DFT results

Compound; Symmetry; Case; Functional; Surface energy γ [J/m²]
ZrSnS3(101) surface; Pnma, No. 62; outermost layer Sn, subsurface S and S; r²SCAN+rVV10; 0.29
C24H28B2CaN16O2; P-1; (1-11) surface, ending in H (out of CH2) over CN (out of C2H2N), H, C2H2N, CH2 (out of C2H2N), H, C2N, H, CH (out of CH2) and HO; r²SCAN+rVV10; 0.27
K2CuCl4·2H2O(101) surface; P4_2/mnm, No. 136; outermost layer H, subsurface Cl; r²SCAN; 0.20
beta-CaP2O6(001) surface; -; outermost layer O, subsurface PO2 and O; r²SCAN; 0.54
BiAlS2; C2/c; (100) surface, ending in half a plane of Bi over S; r²SCAN; 0.52
La2Pd2Bi(201) surface; P4/mbm, No. 127; outermost layer Pd, subsurface La; r²SCAN+rVV10; 0.94
LaPS(001) surface; Pnma, No. 62; outermost layer S, subsurface S and La; r²SCAN; 0.52
RbMgCl3(10-12) surface; P6_3/mmc, No. 194; outermost layer half a plane of Cl, subsurface Mg; r²SCAN+rVV10; 0.36
Ca5Zn4(100) surface; C2/m, No. 12; outermost layer Ca, subsurface Ca and Zn; r²SCAN; 0.56
Nb5Mn4P4(121) surface; I4/m, No. 87; outermost layer Mn, subsurface P and Mn; r²SCAN; 2.07
SrTeO3·H2O(100) surface; P2_1/c, No. 14; outermost layer H, subsurface O; r²SCAN+rVV10; 0.23
SrPtAuSn2(101) surface; P4/nmm, No. 129; outermost layer half a plane of Sr, subsurface AuSn; r²SCAN; 0.84
AlPO4-31(11-20) surface; R-3, No. 148; outermost layer O, subsurface AlPO; r²SCAN; 0.72
Ca3Si8P14(100) surface; P2_1/c, No. 14; outermost layer P, subsurface P, P and 2 Si; r²SCAN; 0.74
Ba2Zn2B6O13; P-1; (001) surface, ending in Zn over 2 O; r²SCAN; 0.45
InAlN2; Pmc21; (010) surface, ending in InN over Al; r²SCAN; 1.71
CaRh2Si2(103) surface; I4/mmm, No. 139; outermost layer Rh, subsurface Si; r²SCAN; 1.44
ScPS4(001) surface; P-1, No. 2; outermost layer S, subsurface S and S; r²SCAN+rVV10; 0.13
SrZrP2; R-3m; (0001) surface, ending in half a plane of Sr over P; r²SCAN; 1.36
ScPdGa; Pnma; (100) surface, ending in Sc over Ga; r²SCAN; 1.48
Sr2SiO4(011) surface; Fddd, No. 70; outermost layer Sr, subsurface O; r²SCAN; 0.91
NaZn(SO4)F(110) surface; C2/c, No. 15; outermost layer O, subsurface NaSO; r²SCAN; 0.46
ScZr5N6(001) surface; C2/m, No. 12; outermost layer half a plane of ScZr2, subsurface 3 N; r²SCAN; 2.84
MnTe2S6(100) surface; C2/m, No. 12; outermost layer S, subsurface Te; r²SCAN+rVV10; 0.26